According to a collision-limit estimate on ωB97M(2)//PBE0-D3(BJ), the gas-phase reaction LaCp2I → LaCp2 + I (remark: not checked against measurements) has an upper limit of log10 k∞ (k∞ in s⁻¹) at 200 °C of -28.4, an upper limit of log10 k∞ (k∞ in s⁻¹) at 300 °C of -20.7 and an upper limit of log10 k∞ (k∞ in s⁻¹) at 400 °C of -15.3.
At the HSE06 on r²SCAN geometries level, an In atom (bonded to 5 O at 2.06 to 2.18 Å) in amorphous 1:1:4 indium-gallium-zinc oxide (undefected host, quenched structure no. 1) (remark: such values missed their lab check, which had only other elements; a learned potential made the glass) shows a ¹¹⁵In quadrupolar coupling constant C_Q of 94 MHz.
According to HSE06 on r²SCAN+rVV10 geometries, a Pca2_1 Hf0.5Zr0.5O2 (111) slab in vacuum (2 cation layers) (polar axis: c, ordering: alternate Hf and Zr planes, adsorbate loading per face: 4 H2O per 45 Å²) (remark: the same calculation in r2SCAN+rVV10 missed its lab check; includes the effect of the field from its faces' net charge) has a binding energy per adsorbed H2O relative to the pristine film (negative for favorable binding) of -0.974 eV.
According to r²SCAN-D4/SMD//B3LYP-D4, the scission of the Si-N bond of Si(NH2)2(OH)-N(SiH3)2 (a Si3N4 model cluster) by HF2⁻ in aqueous solution (3 added explicit waters, c(etchant) = 1 mol/L, along the associative path) (remark: this method missed its lab check) has a relative Gibbs energy of TS4 (Si-N bond breaking, 25 °C, separated reactants set to zero) of 31.5 kJ/mol and a ΔG(separated reactants → product complex) at 25 °C of -59.5 kJ/mol.
According to PBEsol (partly with r²SCAN force constants) + T-matrix and Boltzmann transport, B on N's site in wurtzite AlN [P63mc] (charge -2, no free-carrier scattering, 1e20 defects/cm³) (remark: the same calculation in r2SCAN missed its lab check on dopants that give free carriers; the defect's scattering is probably a little low; the change in the bonds probably reaches beyond the atoms calculated) has a ⟨τph-def⁻¹⟩ at 2 THz (IFC perturbation only) of 1.0 ns⁻¹, a ⟨τph-def⁻¹⟩ at 3 THz (IFC perturbation only) of 48 ns⁻¹, a ⟨τph-def⁻¹⟩ at 4 THz (IFC perturbation only) of 23 ns⁻¹, a ⟨τph-def⁻¹⟩ at 6 THz (IFC perturbation only) of 86 ns⁻¹, a ⟨τph-def⁻¹⟩ at 8 THz (IFC perturbation only) of 89 ns⁻¹ and a ⟨τph-def⁻¹⟩ at 12 THz (IFC perturbation only) of 91 ns⁻¹.
According to LAK on r²SCAN geometries, an O atom (bonded to 3 In; to 4 In without the defect; 3.84 Å from the defect) at interstitial H (charge +1; as a hydroxyl; nearest metals Ga at 2.4 Å, Zn at 2.5 Å, Ga at 2.5 Å, Ga at 2.8 Å and In at 2.9 Å) in amorphous 2:2:1 indium-gallium-zinc oxide (remark: such values missed their lab check; a learned potential made the glass; includes a lasting rearrangement of the glass) has a nuclear quadrupole coupling constant C_Q of ¹⁷O of 4.29 MHz.
According to ωB97X-D3(BJ), the product complex of the gas-phase ligand exchange SiH(N(CH3)2)3 + Al(CH3)3 → Si(CH3)(N(CH3)2)3 + AlH(CH3)2 (singlet spin state) has an aluminum–hydrogen distance for the bond that the reaction forms of 1.61 angstrom and a Mayer bond order (MBO) of the Al–H bond created during the reaction of 0.89.
According to harmonic transition-state theory on r²SCAN+rVV10//rev-vdW-DF2, the decomposition of chemisorbed or physisorbed SiHCH3 to surface-bound SiCH3 and H on Co/Si-terminated CoSi2(110) (remark: the same calculation in rev-vdW-DF2 missed its lab check on barriers) has a decadic logarithm of the forward rate coefficient in s⁻¹ at 200 °C of 12.6, a decadic logarithm of the forward rate coefficient in s⁻¹ at 300 °C of 12.8, a decadic logarithm of the forward rate coefficient in s⁻¹ at 400 °C of 12.9 and a log10 of the site-normalized backward rate constant in s⁻¹ at unit coverages, 300 °C of 8.0.
At the RPBE ΔSCF on r²SCAN+rVV10 geometries level, a C atom (in C5MoO5; bonded to O and Mo, and to Mo of the surface) of reacted Mo(CO)6 (split into C5MoO5 (on Mo and O) and CO (on Mo)) on Mo(110) with half a monolayer of O adsorbed at three-fold hollows in a (2×1) pattern (adsorption density 0.89 nm⁻²) (remark: its lab check passed, but had no case like this; other products may be lower) shows a C 1s BE (vs. EF, one-point calibration to experiment) of 285.53 eV.
At the rev-vdW-DF2 level, a 4-layer stack of BN in Ab Bc Ca Bc stacking (stacking sequence read from the bottom up, capital letters denote anions) (remark: not checked against measurements) shows a valence band maximum with respect to the top-surface vacuum level of -5.897 eV and an E_CBM − E_vac (top side) of -1.748 eV.
At the DFT (LDA) level, monoclinic (P21/c) HfO2 with Gd on 3.12% of the cation sites, Sc on 3.12% of the cation sites and compensating vacancies on 1.56% of the O sites (stress-free, one quasi-random Hf30GdScO63 cell) (remark: not checked against measurements) shows a shortest lattice parameter of the pseudocubic cell of 5.067 angstrom, an intermediate pseudocubic lattice parameter of 5.148 angstrom and a largest of the three pseudocubic cell lengths of 5.221 angstrom.
According to PBEsol on HSE06 geometries, nitrogen at an interstitial site (N(i)) in 4H-SiC (4H polytype, charge 0, spin 1/2, about Cs symmetry, nucleus: Si with 4 C at 1.85 to 1.89 Å, 4.4 Å from the atom with the most spin, mean of 2 alike) (remark: the isotropic part lacks core polarization) has an A_iso(²⁹Si) of -15.0 MHz and an A_dip(²⁹Si) (A∥ = A_iso + 2A_dip) of -1.52 MHz.
At the rev-vdW-DF2//r²SCAN+rVV10 level, HfCl4 on the 2×1 Ge(100) surface, each dimer half SH- and half H-terminated, with the SH ends all on one side of the row (molecularly adsorbed at 0.78 per nm²) (remark: not checked against measurements) shows an adsorption energy E_ads (negative = exothermic) of -0.76 eV.
According to DFT-PBEsol, the Al vacancy on Al/Cu-terminated D513 Cu2Al3(10-10) (bulk-truncated surface, most stable termination) (remark: the same calculation in r2SCAN missed its lab check on pure metals' adatoms; its lowest form is Cu vacancy plus Cu on Al's site; a lower form of the defect may exist; this ideal face wouldn't be stable in equilibrium) has an Em∥, migration barrier in the [010] direction of 1.25 eV, a Q∥ (E_f + Em) for diffusion parallel to [010], stoichiometric crystal at 300 °C of 1.59 eV, a ΔE_mig (∥ [010], relative to lowest metastable state on path) of 0.58 eV, an energy barrier to migration at right angles to [010] of 2.10 eV, a total activation energy of diffusion (E_form + E_mig), direction perpendicular to [010], stoichiometric crystal at 300 °C of 2.44 eV and a saddle-point energy for migration across [010] relative to the path's lowest metastable state of 1.43 eV.
According to ωB97X-D3(BJ), gaseous ZrF2Cl⁺ (singlet, cation of: chlorodifluorozirconium) has a stockholder (Hirshfeld) charge on Zr of 1.36 e, a Hirshfeld atomic charge of each F of -0.17 e and a stockholder (Hirshfeld) charge on Cl of -0.01 e.
According to DFT-r2SCAN, a Zn atom (bonded to 4 O; 2.98 Å from the defect) at an O vacancy holding one H (charge +1; as H on metal; the missing O was bonded to 4 Zn; nearest metals Zn at 1.8 Å, Zn at 2.0 Å, Zn at 2.5 Å, Zn at 3.0 Å and Ga at 3.0 Å) in gallium zinc oxide (amorphous, 1 Ga per 2 Zn) (remark: such values missed their lab check; a learned potential made the glass) has a ⁶⁷Zn quadrupolar coupling constant C_Q of 22.5 MHz and an EFG asymmetry parameter η of 0.85.